Computed values

We ran r2SCAN+rVV10 on a Hf atom (in Cl2Hf; bonded to 2 Cl, and to 4 O of the surface) of the adsorbed product of the step O-H* + O-HfCl3* → (O)2HfCl2* + HCl (earlier: HfCl4 binds at O-H and loses Cl as HCl) on amorphous HfO2 surface with OH at an areal density of 6.7 nm⁻² (adsorbed at an areal density of 0.84/nm²) (remark: one small patch, and a learned potential made the glass; the product may have lower forms) and found that its Hf-Cl bond length (min) is 2.42 Å, its longest Hf-Cl bond distance is 2.57 Å, its shortest Hf–O bond length to the surface is 1.94 Å, its longest adsorbate–surface Hf–O bond is 2.24 Å and its z coordinate relative to the highest non-hydrogen atom of the slab without adsorbate is -0.9 Å.
When the reaction B-N + HBr → B-Br + H-N of one molecule with one B-N bond in non-crystalline sp² BN (attack on the B of one BN3 unit, at a 1.48 Å bond selected for a low-lying product, leaving N shared by 3 B at 102° and 143° to that bond) is calculated with PBE0-D3(BJ) on r2SCAN+rVV10 geometries (remark: the glass is a bond-switching model), the calculated gamma-point energy gap of the simulation cell before exposure to the molecule is 4.21 eV.
We ran rev-vdW-DF2 on the band of the Si-O stretch of OH bonded to Si (the lower in wavenumber of 2 such; 3 modes per cell) at the reacting site after the step O-H* + Hf(NMe2)4 → O-Hf(NMe2)3* + HNMe2 on 4H-SiC(0001), with one OH on each top Si atom (1.0 nm² cell) (remark: an idealized termination; the product may have lower forms) and found that its ⟨d⟩ of the stretching bonds is 1.668 Å.
We ran r²SCAN on an O atom (bonded to 2 In and 2 Ga; 2.79 Å from the defect) at interstitial H (charge +1; as a hydroxyl; nearest metals Ga at 2.3 Å, Ga at 2.5 Å, Ga at 2.6 Å, In at 2.8 Å and In at 2.9 Å) in In-Ga-O in the amorphous phase (In:Ga at. ratio 1:2) (remark: not checked against measurements; a learned potential made the glass; without the cell's charged background, about 0.2 eV higher per unit of positive charge; with the core hole its sign may differ) and found that its initial-state ΔBE(O 1s) vs. the O mean in the defect-free film is -0.29 eV and its initial-state O 1s core-level shift (CLS) from the same atom's binding energy in the pristine structure is 0.07 eV.
We ran rev-vdW-DF2//r2SCAN+rVV10 on the reaction H* + H* → H2(g) (recombinative desorption) at two top atoms that face each other across a trough (Ga-H and N-H) on otherwise clean GaN(10-10) surface (slab model with a 1.32 nm² lateral cell) (remark: not checked against measurements) and found that its energy of reaction to the separated products is 1.29 eV, its reaction energy to the adsorbed products, before desorption is 1.18 eV and its desorption energy E_des (gaseous product) is 0.11 eV.
We ran rev-vdW-DF2 on an ordered monolayer of the thiol C11H25NS (R-SH → RS* + H*, R = 11-aminoundecyl, H* on a surface anion) on clean monoclinic ZrO2(-111) (2.25 molecules/nm², 1 per cell) (remark: this kind of calculation missed its lab check; such tilts were far too large) and found that its polar angle of the tail axis measured from the substrate normal is 67 deg.
We ran r2SCAN+rVV10 on a free-standing (001) film of 6 cation layers cut from monoclinic (P21/c) HfO2 (2×1 cell, bare, doped with 1 Mg for Hf and 1 O vacancy per 53 Å² cell, dopants in the outermost cation layer) (remark: not checked against measurements) and found that its avg. effective CN of Mg is 3.9, its avg. bond length (Mg) is 2.042 Å, its mean QTAIM charge of Mg is 1.69 e, its minimum Mg–oxygen vacancy separation is 3.11 Å and its mean change in the vectors of bonds distant from the dopant sites is 0.01 Å.
We ran r²SCAN on H diffusion along the coincidence interface of Ru(0001) with O-terminated α-quartz SiO2(0001) (13:4 supercell match, relative rotation 13.9°, with the strain (-0.9% and -0.9%) applied to SiO2) (remark: this method missed its lab check; an idealized interface; metastable, as the host can rebuild around the defect; some host atoms leave their sites in the lowest form; includes a shift of the silica, which depends on the coverage) and found that its solute segregation energy from the preferred site in bulk ruthenium (negative for binding) is -1.33 eV.
When the gas-phase dissociative ionization e⁻ + Sc(NH2)(NEtMe)2 → Sc(NEtMe)2 + NH2⁺ + 2 e⁻ is calculated with r2SCAN-D4//ωB97X-D3(BJ) (remark: not checked against measurements), the minimum energy thermochemically required for the reaction at 0 K is 15.21 eV.
When a Hf dopant on a Si site paired with a N dopant on an O site in alpha-quartz SiO2 (#154) (charge +2, spin 1/2, about C1 symmetry, nucleus: N with 1 O at 1.32 Å, 1 Si at 1.80 Å and 1 Hf at 2.15 Å, part of the defect and with the most spin) is calculated with PBEsol on HSE06 geometries, the isotropic hyperfine parameter A_iso of ¹⁴N is 17.6 MHz, the axial part b of the ¹⁴N hyperfine interaction (A∥ = a_iso + 2b) is 27.8 MHz, the e²Qq/h (¹⁴N) is -5.18 MHz and the site spin magnetisation (Voronoi-cell integration) is 0.548 electrons.
We ran B3LYP-D4/C-PCM on the second intermediate along the reaction coordinate for Ga–N cleavage by HF2⁻ in water (GaN modeled as a GaCl2(H2O)-NHGa(OH)2(H2O) cluster) (3 further explicit waters, etchant at 1 mol/L, a path on which the metal first binds the new group; at this point: with the bond whole and a new group other than water on the metal) and found that its r(Ga–N_leaving) is 2.007 Å.
When a shorted capacitor of wurtzite Zn0.67Mg0.33O (0001) between Al-ended IrAl(001) electrodes (8 cation planes thick, ordered alloy with zigzag chains of the rarer cation, CsCl-type IrAl strained to fit the film, single domain) is calculated with PBEsol on r2SCAN+rVV10 geometries (remark: the same calculation in r2SCAN+rVV10 missed its lab check; the electrode is strained by up to 6.2%; an interface reacted; a band edge is near the Fermi level in r2SCAN+rVV10, so carriers may spill into the film; includes any change in the interface's bonding), the n-type Schottky barrier for P away from the electrode relative to P toward it is -0.58 eV.
When the aqueous equilibrium [Ti(H2O)6]³⁺ + C2H3O2⁻ ⇌ [Ti(C2H3O2)(H2O)5]²⁺ + H2O (ligand, in any protonation state: acetate) is calculated with LC-ωPBE-D3(BJ)/SMD//B3LYP-D4 with no outer waters (remark: the same calculation in ωB97M-V/SMD missed its lab check; the method's mean absolute error on like measurements is 10.4 log units), the log₁₀ K_bind (25 °C) is 13.8.
We ran DD-r2SCAN on an Ir dopant on an In site in cubic In2O3 (In site in a shell of 6 O, mean radius 2.18 Å, charge states +1 and 0 with net moments of 1 μB and 0 μB respectively) (remark: the carrier changes its orbital on the way; the host also self-traps holes; from an extrapolated curve; such barriers missed their lab check, and real ones can be far lower) and found that its classical thermal barrier for hole capture from the 1D configuration-coordinate model, starting charge state 0 is 1.14 eV.
When a Ga atom (bonded to 4 O; 3.46 Å from the defect) at an O vacancy (charge +2; the missing O was bonded to 1 In and 3 Zn; nearest metals Zn at 1.8 Å, Zn at 2.0 Å, Zn at 2.2 Å, In at 2.4 Å and Ga at 3.5 Å) in In-Ga-Zn oxide (amorphous, 1:1:4 metal atomic ratio) is calculated with r²SCAN (remark: not checked against measurements; a learned potential made the glass; without the cell's charged background, about 0.2 eV higher per unit of positive charge; with the core hole its sign may differ), the initial-state ΔBE(Ga 1s) vs. the Ga mean in the defect-free film is -0.19 eV and the initial-state Ga 1s core-level shift (CLS) from the same atom's binding energy in the pristine structure is -0.06 eV.
When the reaction CuH* + H* → Cu* + H2* on Al/Cu-terminated θ-CuAl2(101) is calculated with RPBE//rev-vdW-DF2 (remark: the saddle is only one stage's, and another may be higher; DFT didn't follow the whole path), the activation energy relative to the separately adsorbed reactants is 1.05 eV.